compound & system & functional & remark & molecular adsorption energy (negative if bound) [eV] \\
\hline
bare (110) face of tungsten & bis(cyclopentadienyl)dimethylhafnium adsorbed on a full inhibitor layer of ethanol (bound by EtOH → C2H5O* + ½ H2; 6.7 per nm²), less one molecule per cell,, 1.48 nm² cell & r2SCAN+rVV10 & not checked against measurements; the reference layer relaxed to a lower form & -0.70 \\
amorphous Al$_2$O$_3$ with 7.2 OH/nm² & chlorotrimethylsilane adsorbed, 1.11 nm² cell & HSE06-D3(BJ)//r2SCAN+rVV10 & not checked against measurements; one patch of a glass that a learned potential made; the slab has a lower form & -0.85 \\
bare (0001) face of ruthenium & tricarbonyl(trimethylenemethane)ruthenium adsorbed on a full inhibitor layer of isopropanol (bound by iPrOH → C3H7O* + ½ H2; 3.8 per nm²), 1.57 nm² cell & rev-vdW-DF2//r2SCAN+rVV10 & not checked against measurements; it binds more strongly between the inhibitors & -0.36 \\
amorphous Si$_3$N$_4$, surface groups: 4.3 NH$_2$/nm² + 4.3 NH/nm² & Mo(CO)6 adsorbed on a full inhibitor layer of HCOOH (bound by HCOOH + NH2* → CHO2* + NH3; 4.3 per nm²), less one molecule per cell,, 1.16 nm² cell & ωB97M-V//r2SCAN+rVV10 & not checked against measurements; one patch of a glass that a learned potential made; the slab has a lower form & -0.71 \\
amorphous HfO$_2$ with 6.7 OH/nm² & benzaldehyde adsorbed, 1.19 nm² cell & optB88-vdW//r2SCAN+rVV10 & not checked against measurements; one patch of a glass that a learned potential made & -1.40 \\
amorphous SiO$_2$ with 4.1 OH/nm² & (cyclopentadienyl)tris(dimethylamido)hafnium adsorbed on a full inhibitor layer of butyltrihydroxysilane (bound by Si(nBu)(OH)3 + H* → SiC4H11O2* + H2O; 2.8 per nm²), less one molecule per cell,, 1.45 nm² cell & r2SCAN+rVV10 & not checked against measurements; a better pose may have been missed; one patch of a glass that a learned potential made; the slab has a lower form & -0.82 \\
bare (110) face of molybdenum & H2O adsorbed on a full inhibitor layer of aniline (bound by aniline → C6H6N* + ½ H2; 2.6 per nm²), 1.54 nm² cell & r2SCAN+rVV10 & this method missed its lab check on layers' densities and losses & -0.29 \\
bare (111) face of copper & H2 adsorbed on a full inhibitor layer of HCOOH (bound by HCOOH → CHO2* + ½ H2; 6.7 per nm²), 1.48 nm² cell & optB88-vdW//r2SCAN+rVV10 & r2SCAN+rVV10 missed its lab check on layers' densities and losses & -0.13 \\
TiN(100) (clean surface) & MoOCl4 adsorbed on a full inhibitor layer of butanal (bound by butanal → C4H7O* + ½ H2; 5.6 per nm²), 1.78 nm² cell & r2SCAN+rVV10 & not checked against measurements; the adsorbed precursor is ionized, so this holds only at about one per cell & -1.70 \\
monoclinic ZrO$_2$(-111), hydroxylated (4.5 bridging OH per nm²) & dichlorobis(cyclopentadienyl)hafnium adsorbed, 1.33 nm² cell & HSE06-D3(BJ)//r2SCAN+rVV10 & not checked against measurements; includes a rearrangement of the surface & -1.99 \\